* gallium nitride, beryllium incorporated on the gallium sublattice next to beryllium incorporated on the gallium sublattice (BeGa–BeGa), charge -1, spin 1/2, about Cs symmetry, nucleus: Be with 3 N at 1.70 to 1.72 Å, part of the defect, 2.71 Å from the atom with the most spin: HSE06 principal ⁹Be hyperfine value (smallest in size) 0.08 MHz, principal ⁹Be hyperfine value (middle in size) 1.89 MHz, principal ⁹Be hyperfine value (largest in size) 1.91 MHz
* 4H-silicon carbide, beryllium incorporated on the silicon sublattice next to sulfur incorporated on the carbon sublattice (BeSi–SC), 4H polytype, charge +1, spin 1/2, on the hexagonal site of Si and the quasi-cubic site of C, about C1 symmetry, nucleus: Be with 2 C at 1.77 Å and 1 S at 2.09 Å, part of the defect, 2.08 Å from the atom with the most spin: HSE06 principal ⁹Be hyperfine value (smallest in size) -1.27 MHz, principal ⁹Be hyperfine value (middle in size) 4.58 MHz, principal ⁹Be hyperfine value (largest in size) 4.83 MHz